Calculated properties

* monoclinic Na6Cu7O14(10-1) surface in C2/m: DFT-r2SCAN work function Φ 5.66 eV
* Cu2PtSiSe4 in I-42m, (110) surface: DFT-r2SCAN work function Φ 5.47 eV
* orthorhombic LaPd3Si(110) surface in Imma: DFT-r2SCAN work function Φ 3.98 eV
* WRu2Ir in Cmcm, (041) surface: DFT-r2SCAN work function Φ 4.94 eV
* Pt2TlSi in Pmmn, (001) surface: DFT-PBEsol work function Φ 4.08 eV
* ScZrP2 in I41/amd, (001) surface: DFT-r2SCAN work function Φ 3.73 eV
* TiCuSi in Pnma, (101) surface: DFT-r2SCAN work function Φ 3.90 eV
* rhombohedral Bi11Te10Se4Cl6(0001) surface in R-3m: r2SCAN+rVV10 work function Φ 6.93 eV